a-In–Ga–Zn–O with cation ratio In:Ga:Zn = 1:3:2, O atom (bonded to 2 Ga and 1 Zn; 3.00 Å from the defect) at an O vacancy with one H 2.6 Å away (charge -1; as H on metal; the missing O was bonded to 1 Ga and 3 Zn; the metals nearest to the vacant site are Ga at 1.5 Å, Zn at 1.7 Å, Zn at 1.8 Å, Zn at 3.0 Å and Ga at 3.3 Å)
functional: DFT (r2SCAN)
remark: such values missed their lab check; a learned potential made the glass; metals trap two of the electrons, and in HSE06 such forms are almost never as stable as charge +1
quadrupole coupling C_Q of ¹⁷O: 2.87 MHz
field-gradient asymmetry η: 0.69

hexagonal ZnO (P63mc) with V substituting for 6.25% of the Zn atoms (2.6×10²¹ cm⁻³), non-SOC calculation, ordered array of neutral impurities, host at its undoped r2SCAN lattice constants
functional: LAK on r2SCAN geometries
remark: not checked against measurements
Fermi level above the conduction band edge (undoped host with as many electrons in rigid bands): 1.737 eV
density of states at the Fermi level (undoped host with as many electrons in rigid bands): 3.3e+21 per eV per cm³

crystalline CaO [Fm-3m], etch reaction CaO(s) + 2 HCOOH(g) → Ca(HCOO)2(g) + H2O(g)
functional: ωB97M-V//r2SCAN+rVV10
remark: only r2SCAN+rVV10 has a lab check's verdict
overall reaction energy per atom removed: 0.59 eV

free-standing (101) slab of tetragonal (P42/nmc) Hf0.5Zr0.5O2 with 6 cation layers, indexed on a 3.6 × 3.6 × 5.2 Å cell, Hf and Zr in alternate planes, with 2 H2O taken up on each face, doped with 1 Sr for Hf and 1 O vacancy per 45 Å² cell, dopants in the middle layers
functional: r2SCAN on r2SCAN+rVV10 geometries
remark: not checked against measurements
solution energy (taking up rock-salt SrO and giving off monoclinic HfO2): -0.030 eV per Sr